Simulation summary

With r2SCAN meta-GGA, we obtain for Ni6S5 in Cmc21 a volume of 14.1 Å³ per atom.